Relaxed structures from a DFT study of Mn substituting for Al at the Σ11 (113)[1-10] symmetric tilt grain boundary in L12 Al3Sc

They can include metastable forms and reference structures, such as a clean host or a free molecule. Learned potentials proposed many of the starting structures, and made any amorphous part.

A periodic cell (Al131MnSc44, net moment 3.2 μB), relaxed in r2SCAN with the first 24 atoms held:
176
Lattice="11.5587 0 0 -2.8897 9.5839 0 0 0 27.6791" pbc="T T T"
Al 4.335 4.705 0
Al 10.114 4.705 0
Sc 1.445 4.833 0
Sc 7.224 4.833 0
Al 0.033 9.565 0
Al 2.856 9.565 0
Al 5.812 9.565 0
Al 8.636 9.565 0
Al -0.01 2.573 1.354
Al 2.9 2.573 1.354
Al 5.769 2.573 1.354
Al 8.679 2.573 1.354
Al 1.445 7.404 1.386
Al 7.224 7.404 1.386
Sc -1.445 7.397 1.471
Sc 4.335 7.397 1.471
Sc -1.445 7.397 26.208
Sc 4.335 7.397 26.208
Al -0.01 2.573 26.325
Al 2.9 2.573 26.325
Al 5.769 2.573 26.325
Al 8.679 2.573 26.325
Al 1.445 7.404 26.293
Al 7.224 7.404 26.293
Sc 4.334 0.412 2.615
Sc 10.114 0.412 2.616
Al 1.445 0.466 2.558
Al 7.224 0.466 2.559
Al 0.009 5.19 2.553
Al 2.883 5.19 2.553
Al 5.788 5.189 2.553
Al 8.662 5.19 2.553
Sc 1.446 3.047 3.835
Al 4.335 3.049 3.81
Sc 7.226 3.048 3.835
Al 10.115 3.049 3.81
Al 0.003 7.845 3.852
Al 2.887 7.845 3.853
Al 5.782 7.844 3.853
Al 8.667 7.845 3.853
Sc -1.444 5.66 5.038
Sc 4.336 5.659 5.041
Al 0.004 0.875 5.069
Al 2.887 0.875 5.069
Al 5.783 0.875 5.069
Al 8.666 0.875 5.069
Al 1.446 5.667 5.051
Al 7.226 5.666 5.05
Al 0 3.493 6.306
Al 2.893 3.492 6.304
Al 5.779 3.492 6.304
Al 8.671 3.493 6.306
Al -1.444 8.274 6.314
Sc 1.445 8.281 6.306
Al 4.336 8.275 6.313
Sc 7.225 8.28 6.306
Sc 1.447 1.31 7.538
Al 4.335 1.316 7.53
Sc 7.224 1.31 7.537
Al 10.115 1.315 7.529
Al -0.003 6.097 7.535
Al 2.892 6.095 7.535
Al 5.78 6.094 7.534
Al 8.673 6.096 7.535
Al 1.449 3.923 8.796
Sc 4.335 3.931 8.793
Al 7.222 3.923 8.794
Sc 10.115 3.928 8.801
Al 0.004 8.713 8.773
Al 2.887 8.715 8.772
Al 5.786 8.714 8.771
Al 8.667 8.712 8.773
Al 0.002 1.741 9.988
Al 8.671 1.741 9.988
Al 2.886 1.751 9.998
Al 5.785 1.75 9.995
Al -1.445 6.538 10.029
Sc 1.448 6.54 10.002
Al 4.336 6.537 10.025
Sc 7.222 6.538 10.002
Sc -1.445 9.173 11.222
Sc 4.337 9.177 11.218
Al 0.015 4.396 11.282
Al 2.915 4.408 11.334
Al 5.755 4.409 11.335
Al 8.657 4.396 11.282
Al 1.451 9.113 11.29
Al 7.22 9.11 11.295
Sc 4.337 2.171 12.386
Sc 10.117 2.192 12.37
Al 1.448 2.182 12.453
Al 7.228 2.181 12.454
Al -0.005 7.011 12.485
Al 2.92 6.984 12.497
Al 5.752 6.985 12.498
Al 8.673 7.011 12.486
Al 0.029 0.015 13.839
Al 2.845 0.003 13.837
Al 5.824 0.001 13.839
Al 8.637 0.011 13.838
Sc 1.415 4.755 13.839
Sc 7.254 4.756 13.838
Al -1.445 4.881 13.837
Mn 4.335 4.954 13.837
Al 1.439 2.18 15.221
Al 7.219 2.18 15.222
Al -0.008 7.01 15.191
Al 2.919 6.983 15.179
Al 5.75 6.984 15.179
Al 8.672 7.01 15.191
Sc 4.329 2.171 15.29
Sc 10.109 2.192 15.307
Al 2.911 4.408 16.343
Al 5.753 4.408 16.341
Al 0.014 4.394 16.395
Al 8.654 4.396 16.395
Al 1.448 9.111 16.385
Al 7.217 9.109 16.38
Sc -1.448 9.173 16.454
Sc 4.334 9.177 16.459
Al -1.447 6.538 17.648
Al -0.002 1.741 17.688
Al 2.882 1.75 17.68
Al 8.668 1.74 17.69
Al 5.781 1.75 17.681
Sc 1.446 6.539 17.675
Al 4.333 6.537 17.651
Sc 7.22 6.537 17.674
Al 1.446 3.922 18.882
Sc 4.332 3.93 18.883
Al 7.219 3.922 18.883
Sc 10.113 3.928 18.877
Al 0 8.712 18.904
Al 2.883 8.714 18.905
Al 5.782 8.713 18.906
Al 8.664 8.711 18.904
Sc 1.445 1.31 20.139
Al 4.333 1.316 20.148
Sc 7.222 1.31 20.14
Al 10.113 1.314 20.149
Al -0.005 6.096 20.142
Al 2.889 6.094 20.143
Al 5.777 6.093 20.142
Al 8.67 6.095 20.143
Al -0.002 3.493 21.371
Al 2.89 3.492 21.373
Al 5.776 3.492 21.373
Al 8.669 3.493 21.372
Al -1.446 8.273 21.363
Sc 1.443 8.28 21.371
Al 4.333 8.274 21.364
Sc 7.223 8.279 21.372
Al 0.003 0.875 22.609
Al 2.887 0.876 22.609
Al 5.782 0.875 22.609
Al 8.665 0.875 22.609
Sc -1.446 5.66 22.64
Al 1.443 5.666 22.628
Sc 4.333 5.659 22.637
Al 7.223 5.665 22.628
Sc 1.444 3.048 23.843
Sc 7.224 3.048 23.844
Al 0.002 7.845 23.825
Al 2.887 7.844 23.826
Al 5.78 7.845 23.825
Al 8.667 7.844 23.825
Al 4.333 3.048 23.868
Al 10.113 3.048 23.869
Sc 4.335 0.411 25.063
Sc 10.114 0.411 25.062
Al 1.445 0.466 25.122
Al 7.224 0.466 25.121
Al 0.008 5.189 25.125
Al 2.879 5.191 25.125
Al 5.787 5.188 25.125
Al 8.659 5.19 25.126

A periodic cell (Al131MnSc44, net moment 4 μB), relaxed in r2SCAN with the first 24 atoms held:
176
Lattice="11.5587 0 0 -2.8897 9.5839 0 0 0 27.6791" pbc="T T T"
Al 4.335 4.705 0
Al 10.114 4.705 0
Sc 1.445 4.833 0
Sc 7.224 4.833 0
Al 0.033 9.565 0
Al 2.856 9.565 0
Al 5.812 9.565 0
Al 8.636 9.565 0
Al -0.01 2.573 1.354
Al 2.9 2.573 1.354
Al 5.769 2.573 1.354
Al 8.679 2.573 1.354
Al 1.445 7.404 1.386
Al 7.224 7.404 1.386
Sc -1.445 7.397 1.471
Sc 4.335 7.397 1.471
Sc -1.445 7.397 26.208
Sc 4.335 7.397 26.208
Al -0.01 2.573 26.325
Al 2.9 2.573 26.325
Al 5.769 2.573 26.325
Al 8.679 2.573 26.325
Al 1.445 7.404 26.293
Al 7.224 7.404 26.293
Sc 4.335 0.413 2.615
Sc 10.114 0.413 2.616
Al 1.446 0.466 2.559
Al 7.225 0.466 2.558
Al 0.01 5.191 2.554
Al 2.884 5.191 2.555
Al 5.788 5.19 2.555
Al 8.664 5.191 2.554
Sc 1.448 3.049 3.834
Sc 7.227 3.049 3.834
Al 4.337 3.051 3.811
Al 10.117 3.051 3.81
Al 0.004 7.846 3.851
Al 2.889 7.846 3.853
Al 5.784 7.846 3.853
Al 8.668 7.846 3.854
Sc -1.441 5.663 5.04
Al 1.448 5.669 5.049
Sc 4.338 5.663 5.044
Al 0.006 0.877 5.069
Al 2.89 0.878 5.07
Al 5.784 0.879 5.067
Al 8.668 0.877 5.069
Al 7.227 5.668 5.054
Al 0.002 3.495 6.304
Al 2.896 3.495 6.305
Al 5.781 3.496 6.304
Al 8.673 3.497 6.302
Al -1.441 8.278 6.314
Sc 1.449 8.284 6.308
Al 4.338 8.28 6.311
Sc 7.227 8.283 6.308
Sc 1.451 1.314 7.537
Al 4.34 1.322 7.524
Sc 7.228 1.313 7.533
Al 10.118 1.321 7.527
Al 0 6.098 7.529
Al 2.899 6.101 7.537
Al 5.779 6.1 7.541
Al 8.674 6.098 7.533
Al 1.452 3.926 8.793
Sc 4.337 3.935 8.802
Al 7.228 3.93 8.786
Sc 10.12 3.937 8.799
Al 0.009 8.724 8.775
Al 2.893 8.722 8.771
Al 5.786 8.716 8.771
Al 8.671 8.719 8.774
Al 0.005 1.747 9.985
Al 2.893 1.75 9.994
Al 5.782 1.75 9.986
Al 8.676 1.757 9.982
Al -1.44 6.546 10.037
Sc 1.438 6.546 9.97
Sc 7.23 6.545 10.004
Al 4.314 6.552 10.085
Sc -1.442 9.182 11.224
Sc 4.355 9.207 11.207
Al 0.019 4.409 11.287
Al 2.886 4.446 11.313
Al 5.791 4.402 11.282
Al 8.664 4.404 11.284
Al 1.474 9.1 11.308
Al 7.231 9.125 11.283
Al 1.455 2.188 12.445
Sc 4.339 2.203 12.369
Al 7.229 2.192 12.449
Sc 10.122 2.198 12.369
Al 0.038 7.01 12.484
Mn 2.893 7.015 12.518
Al 5.74 7.017 12.48
Al 8.679 7.016 12.488
Al 0.032 0.02 13.839
Al 2.846 0.018 13.833
Al 8.632 0.021 13.826
Sc 7.22 4.758 13.838
Al -1.452 4.886 13.839
Al 4.306 4.915 13.812
Al 2.908 9.58 13.812
Sc 1.423 4.721 13.87
Al 1.43 2.168 15.226
Al 7.209 2.175 15.209
Al -0.016 7.004 15.189
Al 2.868 6.998 15.172
Al 5.77 7.012 15.181
Al 8.673 7.011 15.193
Sc 4.322 2.187 15.301
Sc 10.103 2.192 15.31
Al -0.001 4.391 16.4
Al 2.874 4.388 16.401
Al 5.772 4.397 16.382
Al 8.65 4.396 16.392
Al 1.437 9.116 16.395
Al 7.215 9.119 16.394
Sc 4.323 9.172 16.445
Sc -1.452 9.17 16.455
Al -1.453 6.536 17.65
Al 4.323 6.534 17.629
Al -0.006 1.738 17.692
Al 2.882 1.739 17.69
Al 5.773 1.739 17.687
Al 8.657 1.738 17.688
Sc 1.438 6.536 17.678
Sc 7.216 6.536 17.673
Al 1.44 3.918 18.892
Sc 4.33 3.925 18.881
Al 7.217 3.918 18.888
Sc 10.107 3.924 18.879
Al -0.002 8.709 18.906
Al 2.881 8.711 18.905
Al 5.772 8.707 18.902
Al 8.659 8.71 18.905
Sc 1.44 1.304 20.144
Sc 7.219 1.305 20.144
Al -0.006 6.091 20.144
Al 2.886 6.092 20.143
Al 5.772 6.091 20.142
Al 8.666 6.092 20.143
Al 4.33 1.311 20.151
Al 10.109 1.311 20.151
Al -0.006 3.489 21.374
Al 2.887 3.489 21.374
Al 5.774 3.489 21.374
Al 8.666 3.49 21.373
Al -1.45 8.27 21.366
Sc 1.44 8.276 21.373
Al 4.329 8.27 21.363
Sc 7.219 8.276 21.371
Al 0 0.872 22.61
Al 2.884 0.873 22.61
Al 5.779 0.872 22.61
Al 8.663 0.872 22.609
Sc -1.448 5.658 22.638
Al 1.442 5.663 22.628
Sc 4.331 5.657 22.636
Al 7.221 5.663 22.627
Sc 1.443 3.045 23.844
Sc 7.222 3.046 23.844
Al 0 7.842 23.826
Al 2.886 7.842 23.826
Al 5.779 7.842 23.826
Al 8.665 7.841 23.826
Al 4.332 3.047 23.869
Al 10.112 3.047 23.869
Sc 4.334 0.41 25.063
Sc 10.112 0.41 25.062
Al 1.443 0.465 25.122
Al 7.223 0.465 25.122
Al 0.007 5.188 25.124
Al 2.88 5.19 25.125
Al 5.786 5.188 25.124
Al 8.659 5.19 25.125

A periodic cell (Al131MnSc44, net moment 3.9 μB), relaxed in r2SCAN with the first 24 atoms held:
176
Lattice="11.5587 0 0 -2.8897 9.5839 0 0 0 27.6791" pbc="T T T"
Al 4.335 4.705 0
Al 10.114 4.705 0
Sc 1.445 4.833 0
Sc 7.224 4.833 0
Al 0.033 9.565 0
Al 2.856 9.565 0
Al 5.812 9.565 0
Al 8.636 9.565 0
Al -0.01 2.573 1.354
Al 2.9 2.573 1.354
Al 5.769 2.573 1.354
Al 8.679 2.573 1.354
Al 1.445 7.404 1.386
Al 7.224 7.404 1.386
Sc -1.445 7.397 1.471
Sc 4.335 7.397 1.471
Sc -1.445 7.397 26.208
Sc 4.335 7.397 26.208
Al -0.01 2.573 26.325
Al 2.9 2.573 26.325
Al 5.769 2.573 26.325
Al 8.679 2.573 26.325
Al 1.445 7.404 26.293
Al 7.224 7.404 26.293
Sc 4.334 0.411 2.615
Sc 10.114 0.411 2.615
Al 1.445 0.464 2.562
Al 7.224 0.465 2.56
Al 0.009 5.191 2.556
Al 2.883 5.191 2.555
Al 5.787 5.191 2.555
Al 8.661 5.191 2.556
Sc 1.446 3.048 3.836
Al 4.335 3.05 3.81
Sc 7.225 3.048 3.835
Al 10.115 3.048 3.811
Al 0.004 7.843 3.854
Al 2.886 7.842 3.855
Al 5.783 7.841 3.854
Al 8.665 7.843 3.854
Sc -1.444 5.658 5.042
Sc 4.335 5.66 5.046
Al 0.002 0.872 5.068
Al 2.887 0.871 5.069
Al 5.782 0.873 5.069
Al 8.667 0.873 5.07
Al 1.449 5.665 5.061
Al 7.221 5.665 5.06
Al -0.003 3.487 6.304
Al 2.891 3.493 6.304
Al 5.78 3.493 6.304
Al 8.673 3.487 6.303
Al -1.445 8.273 6.311
Sc 1.45 8.276 6.311
Al 4.336 8.273 6.313
Sc 7.22 8.277 6.311
Sc 1.446 1.309 7.534
Al 4.338 1.298 7.527
Sc 7.224 1.305 7.534
Al 10.11 1.306 7.532
Al 0.001 6.093 7.532
Al 8.666 6.092 7.531
Al 2.92 6.102 7.586
Al 5.751 6.102 7.585
Al 1.447 3.923 8.789
Sc 4.334 3.887 8.777
Al 7.221 3.925 8.787
Sc 10.114 3.929 8.798
Al 0.005 8.716 8.769
Al 2.913 8.674 8.797
Al 5.758 8.676 8.795
Al 8.664 8.717 8.77
Al 0.002 1.743 9.984
Al 2.884 1.745 9.99
Al 5.782 1.743 9.985
Al 8.671 1.742 9.981
Al -1.445 6.54 10.03
Sc 1.402 6.539 10.003
Sc 7.266 6.542 10.002
Mn 4.334 6.528 10.075
Sc -1.445 9.175 11.224
Sc 4.336 9.219 11.246
Al 0.01 4.394 11.286
Al 2.9 4.43 11.258
Al 5.769 4.433 11.259
Al 8.661 4.399 11.287
Al 1.45 9.123 11.28
Al 7.221 9.124 11.275
Al 1.449 2.193 12.441
Sc 4.337 2.196 12.368
Al 7.224 2.211 12.444
Sc 10.115 2.192 12.368
Al 2.91 7.001 12.437
Al 5.758 7.003 12.436
Al 0.001 7.018 12.49
Al 8.669 7.018 12.489
Al 0.038 0.026 13.842
Al 2.85 0.025 13.84
Al 5.808 0.029 13.834
Al 8.637 0.029 13.832
Sc 1.444 4.756 13.837
Sc 7.225 4.763 13.839
Al -1.445 4.883 13.843
Al 4.334 4.882 13.841
Al 1.44 2.183 15.216
Al 7.219 2.188 15.217
Al -0.013 7.018 15.191
Al 2.897 7.017 15.167
Al 5.768 7.018 15.167
Al 8.68 7.019 15.19
Sc 4.329 2.19 15.311
Sc 10.108 2.195 15.31
Al 0.008 4.399 16.389
Al 2.882 4.402 16.387
Al 5.784 4.402 16.387
Al 8.657 4.402 16.392
Al 1.443 9.121 16.389
Al 7.222 9.124 16.388
Sc 4.332 9.178 16.446
Sc -1.447 9.18 16.458
Al -1.446 6.541 17.646
Al 4.333 6.542 17.637
Al -0.001 1.747 17.689
Al 2.885 1.747 17.69
Al 5.781 1.748 17.688
Al 8.663 1.746 17.689
Sc 1.445 6.542 17.669
Sc 7.221 6.544 17.668
Al 1.443 3.926 18.888
Sc 4.333 3.932 18.878
Al 7.222 3.926 18.888
Sc 10.112 3.93 18.877
Al 0.001 8.714 18.906
Al 2.885 8.715 18.902
Al 5.779 8.715 18.902
Al 8.664 8.715 18.905
Sc 1.444 1.31 20.142
Sc 7.223 1.31 20.142
Al -0.003 6.096 20.141
Al 2.89 6.097 20.14
Al 5.776 6.098 20.139
Al 8.669 6.097 20.142
Al 4.333 1.317 20.151
Al 10.112 1.317 20.15
Al -0.002 3.495 21.373
Al 2.89 3.495 21.373
Al 5.777 3.495 21.372
Al 8.669 3.494 21.373
Al -1.446 8.274 21.363
Sc 1.444 8.28 21.37
Al 4.333 8.274 21.363
Sc 7.222 8.281 21.371
Al 0.002 0.876 22.609
Al 2.886 0.876 22.609
Al 5.782 0.875 22.609
Al 8.665 0.876 22.609
Sc -1.446 5.661 22.637
Al 1.444 5.667 22.627
Sc 4.333 5.661 22.637
Al 7.223 5.667 22.627
Sc 1.444 3.048 23.843
Sc 7.223 3.048 23.843
Al 0.002 7.845 23.825
Al 2.887 7.844 23.825
Al 5.781 7.845 23.825
Al 8.666 7.844 23.825
Al 4.333 3.05 23.868
Al 10.113 3.049 23.868
Sc 4.335 0.412 25.062
Sc 10.114 0.412 25.062
Al 1.445 0.467 25.122
Al 7.224 0.466 25.122
Al 0.008 5.189 25.124
Al 2.88 5.191 25.125
Al 5.787 5.189 25.125
Al 8.66 5.191 25.125

A periodic cell (Al131MnSc44, net moment 3.6 μB), relaxed in r2SCAN with the first 24 atoms held:
176
Lattice="11.5587 0 0 -2.8897 9.5839 0 0 0 27.6791" pbc="T T T"
Al 4.335 4.705 0
Al 10.114 4.705 0
Sc 1.445 4.833 0
Sc 7.224 4.833 0
Al 0.033 9.565 0
Al 2.856 9.565 0
Al 5.812 9.565 0
Al 8.636 9.565 0
Al -0.01 2.573 1.354
Al 2.9 2.573 1.354
Al 5.769 2.573 1.354
Al 8.679 2.573 1.354
Al 1.445 7.404 1.386
Al 7.224 7.404 1.386
Sc -1.445 7.397 1.471
Sc 4.335 7.397 1.471
Sc -1.445 7.397 26.208
Sc 4.335 7.397 26.208
Al -0.01 2.573 26.325
Al 2.9 2.573 26.325
Al 5.769 2.573 26.325
Al 8.679 2.573 26.325
Al 1.445 7.404 26.293
Al 7.224 7.404 26.293
Sc 4.331 0.413 2.618
Sc 10.112 0.412 2.615
Al 1.444 0.465 2.562
Al 7.222 0.467 2.558
Al 0.007 5.19 2.555
Al 2.88 5.192 2.555
Al 5.786 5.191 2.555
Al 8.66 5.191 2.554
Sc 1.444 3.048 3.838
Sc 7.221 3.049 3.838
Al 10.112 3.05 3.809
Al 4.331 3.052 3.808
Al 0 7.845 3.854
Al 2.883 7.846 3.853
Al 5.78 7.845 3.852
Al 8.665 7.845 3.852
Sc -1.449 5.662 5.043
Sc 4.331 5.662 5.045
Al 7.222 5.671 5.048
Al 0 0.874 5.069
Al 2.885 0.878 5.077
Al 5.776 0.877 5.069
Al 8.668 0.875 5.062
Al 1.441 5.67 5.053
Al -0.006 3.495 6.306
Al 2.886 3.494 6.308
Al 5.772 3.494 6.312
Al 8.667 3.498 6.307
Al -1.449 8.277 6.314
Sc 1.441 8.288 6.311
Al 4.329 8.275 6.315
Sc 7.219 8.282 6.308
Sc 1.438 1.313 7.535
Sc 7.239 1.306 7.501
Al 10.11 1.317 7.532
Al -0.009 6.102 7.536
Al 2.881 6.115 7.534
Al 5.778 6.099 7.534
Al 8.662 6.095 7.538
Al 4.351 1.328 7.578
Al 1.431 3.926 8.791
Al 7.191 3.889 8.812
Sc 10.103 3.932 8.8
Sc 4.304 3.97 8.781
Al -0.007 8.719 8.77
Al 5.775 8.722 8.773
Al 8.665 8.717 8.772
Al 2.882 8.764 8.794
Al -0.008 1.75 9.986
Al 8.612 1.748 9.985
Al 2.913 1.757 9.99
Mn 5.758 1.751 10
Al -1.451 6.546 10.028
Al 4.327 6.547 10.03
Sc 7.218 6.545 10.003
Sc 1.437 6.551 10.003
Sc -1.449 9.182 11.22
Sc 4.349 9.15 11.242
Al -0.006 4.404 11.284
Al 2.87 4.405 11.277
Al 5.781 4.364 11.255
Al 8.657 4.407 11.285
Al 7.222 9.129 11.278
Al 1.465 9.167 11.253
Al 1.42 2.192 12.437
Sc 4.3 2.211 12.41
Al 7.19 2.185 12.4
Sc 10.091 2.196 12.37
Al -0.006 7.027 12.479
Al 2.882 7.028 12.489
Al 5.774 7 12.484
Al 8.675 7.019 12.485
Al 0.032 0.023 13.838
Al 2.854 0.014 13.836
Al 5.816 0.012 13.84
Al 8.636 0.021 13.837
Sc 1.446 4.761 13.835
Sc 7.227 4.757 13.834
Al -1.444 4.888 13.836
Al 4.337 4.896 13.839
Al 1.46 2.18 15.21
Al 7.238 2.172 15.19
Al -0.004 7.018 15.186
Al 2.904 7.011 15.196
Al 5.774 7.015 15.19
Al 8.68 7.014 15.19
Sc 4.348 2.187 15.313
Sc 10.13 2.193 15.31
Al 0.018 4.397 16.39
Al 2.888 4.396 16.392
Al 5.797 4.394 16.389
Al 8.665 4.395 16.387
Al 1.451 9.12 16.398
Al 7.229 9.122 16.395
Sc -1.441 9.175 16.453
Sc 4.34 9.174 16.457
Al -1.44 6.538 17.646
Al 4.341 6.537 17.647
Al 0.011 1.744 17.691
Al 2.892 1.742 17.689
Al 5.792 1.743 17.687
Al 8.673 1.742 17.687
Sc 1.449 6.538 17.673
Sc 7.229 6.538 17.672
Al 1.45 3.921 18.888
Sc 4.34 3.926 18.877
Al 7.23 3.922 18.888
Sc 10.119 3.927 18.875
Al 0.006 8.711 18.906
Al 2.891 8.711 18.907
Al 5.786 8.71 18.907
Al 8.67 8.711 18.907
Sc 1.45 1.307 20.143
Al 4.34 1.313 20.15
Sc 7.229 1.307 20.142
Al 10.119 1.314 20.149
Al 0.002 6.094 20.141
Al 2.895 6.093 20.142
Al 5.782 6.094 20.142
Al 8.675 6.094 20.142
Al 0.002 3.492 21.372
Al 2.895 3.491 21.373
Al 5.781 3.491 21.372
Al 8.675 3.491 21.373
Al -1.442 8.271 21.364
Sc 1.447 8.278 21.372
Al 4.338 8.271 21.364
Sc 7.227 8.278 21.372
Al 0.006 0.873 22.609
Al 2.89 0.874 22.61
Al 5.786 0.873 22.609
Al 8.669 0.874 22.609
Sc -1.442 5.659 22.637
Al 1.448 5.665 22.628
Sc 4.337 5.659 22.637
Al 7.227 5.665 22.627
Sc 1.447 3.047 23.842
Sc 7.226 3.047 23.843
Al 0.004 7.843 23.826
Al 2.889 7.842 23.826
Al 5.783 7.843 23.826
Al 8.669 7.842 23.826
Al 4.336 3.048 23.868
Al 10.116 3.048 23.869
Sc 4.336 0.411 25.062
Sc 10.115 0.411 25.062
Al 1.446 0.466 25.121
Al 7.225 0.466 25.121
Al 0.009 5.188 25.124
Al 2.882 5.19 25.125
Al 5.788 5.188 25.124
Al 8.661 5.19 25.125

A periodic cell (Al131MnSc44, net moment 4.4 μB), relaxed in r2SCAN with the first 24 atoms held:
176
Lattice="11.5587 0 0 -2.8897 9.5839 0 0 0 27.6791" pbc="T T T"
Al 4.335 4.705 0
Al 10.114 4.705 0
Sc 1.445 4.833 0
Sc 7.224 4.833 0
Al 0.033 9.565 0
Al 2.856 9.565 0
Al 5.812 9.565 0
Al 8.636 9.565 0
Al -0.01 2.573 1.354
Al 2.9 2.573 1.354
Al 5.769 2.573 1.354
Al 8.679 2.573 1.354
Al 1.445 7.404 1.386
Al 7.224 7.404 1.386
Sc -1.445 7.397 1.471
Sc 4.335 7.397 1.471
Sc -1.445 7.397 26.208
Sc 4.335 7.397 26.208
Al -0.01 2.573 26.325
Al 2.9 2.573 26.325
Al 5.769 2.573 26.325
Al 8.679 2.573 26.325
Al 1.445 7.404 26.293
Al 7.224 7.404 26.293
Sc 4.334 0.412 2.616
Sc 10.114 0.412 2.616
Al 1.445 0.465 2.56
Al 7.224 0.466 2.559
Al 0.008 5.19 2.555
Al 2.884 5.19 2.555
Al 5.788 5.19 2.555
Al 8.662 5.19 2.555
Sc 1.446 3.047 3.836
Al 4.335 3.049 3.813
Sc 7.225 3.048 3.835
Al 10.114 3.049 3.812
Al 0.001 7.846 3.854
Al 2.889 7.846 3.855
Al 5.783 7.846 3.856
Al 8.667 7.847 3.856
Sc -1.444 5.662 5.042
Sc 4.336 5.662 5.043
Al 0.004 0.874 5.072
Al 2.886 0.875 5.071
Al 5.783 0.876 5.07
Al 8.666 0.874 5.072
Al 1.446 5.667 5.051
Al 7.225 5.669 5.052
Al -0.001 3.493 6.307
Al 2.891 3.492 6.305
Al 5.78 3.492 6.305
Al 8.672 3.493 6.307
Al -1.448 8.276 6.323
Sc 1.445 8.281 6.306
Al 4.339 8.275 6.323
Sc 7.225 8.284 6.319
Sc 1.441 1.309 7.539
Al 4.335 1.317 7.524
Sc 7.23 1.308 7.539
Al 10.115 1.32 7.531
Al 0 6.095 7.534
Al 2.89 6.095 7.534
Al 5.779 6.098 7.536
Al 8.672 6.098 7.536
Al 1.443 3.918 8.793
Sc 4.336 3.933 8.798
Al 7.228 3.911 8.79
Sc 10.114 3.933 8.799
Al 0.002 8.716 8.768
Al 2.889 8.716 8.769
Al 5.807 8.727 8.821
Al 8.644 8.727 8.821
Al -0.021 1.717 10.015
Al 5.784 1.749 9.982
Al 8.693 1.716 10.016
Al 2.887 1.751 9.983
Al -1.449 6.546 10.03
Sc 1.445 6.543 10.002
Al 4.34 6.544 10.033
Sc 7.224 6.513 9.99
Sc -1.397 9.177 11.222
Sc 4.289 9.177 11.222
Al 0.016 4.402 11.275
Al 2.886 4.4 11.281
Al 5.783 4.404 11.287
Al 8.658 4.405 11.282
Al 1.446 9.126 11.272
Mn 7.223 9.149 11.365
Al 1.452 2.189 12.435
Sc 4.338 2.194 12.368
Al 7.225 2.187 12.437
Sc 10.117 2.259 12.412
Al -0.006 7.015 12.484
Al 2.9 7.01 12.484
Al 5.791 7.044 12.464
Al 8.656 7.047 12.464
Al 0.029 0.008 13.809
Al 2.855 0.026 13.832
Al 5.812 0.026 13.835
Al 8.64 0.007 13.808
Sc 7.226 4.748 13.837
Sc 1.444 4.758 13.832
Al -1.448 4.904 13.839
Al 4.338 4.891 13.832
Al 1.438 2.179 15.205
Al 7.221 2.178 15.207
Al -0.009 7.011 15.188
Al 2.897 7.011 15.188
Al 5.768 7.003 15.183
Al 8.677 7.003 15.184
Sc 4.328 2.191 15.31
Sc 10.109 2.192 15.316
Al 0.007 4.396 16.391
Al 2.877 4.397 16.388
Al 5.787 4.396 16.385
Al 8.66 4.399 16.39
Al 1.443 9.12 16.39
Al 7.222 9.118 16.381
Sc -1.451 9.175 16.442
Sc 4.337 9.175 16.443
Al -1.446 6.54 17.645
Al 4.333 6.538 17.642
Al 0.002 1.743 17.687
Al 2.883 1.741 17.687
Al 5.78 1.741 17.686
Al 8.664 1.742 17.688
Sc 1.443 6.539 17.671
Sc 7.223 6.539 17.672
Al 1.443 3.921 18.886
Sc 4.333 3.926 18.873
Al 7.223 3.922 18.886
Sc 10.112 3.928 18.876
Al 0 8.712 18.9
Al 2.886 8.713 18.9
Al 5.78 8.712 18.901
Al 8.665 8.713 18.901
Sc 1.444 1.307 20.142
Al 4.333 1.314 20.147
Sc 7.223 1.307 20.141
Al 10.113 1.314 20.149
Al -0.003 6.095 20.14
Al 2.89 6.094 20.14
Al 5.777 6.094 20.139
Al 8.669 6.095 20.141
Al -0.002 3.492 21.371
Al 2.89 3.492 21.371
Al 5.777 3.492 21.371
Al 8.67 3.492 21.372
Al -1.446 8.272 21.361
Sc 1.444 8.279 21.37
Al 4.333 8.272 21.361
Sc 7.222 8.279 21.369
Al 0.002 0.874 22.608
Al 2.886 0.874 22.608
Al 5.782 0.874 22.608
Al 8.666 0.874 22.608
Sc -1.446 5.659 22.635
Al 1.444 5.665 22.627
Sc 4.333 5.66 22.635
Al 7.223 5.665 22.627
Sc 1.444 3.047 23.842
Sc 7.223 3.047 23.842
Al 0.002 7.844 23.824
Al 2.887 7.843 23.825
Al 5.781 7.844 23.824
Al 8.666 7.843 23.825
Al 4.334 3.049 23.868
Al 10.113 3.048 23.867
Sc 4.334 0.411 25.061
Sc 10.114 0.411 25.062
Al 1.445 0.466 25.12
Al 7.224 0.466 25.12
Al 0.008 5.189 25.123
Al 2.881 5.19 25.124
Al 5.787 5.189 25.123
Al 8.659 5.191 25.124
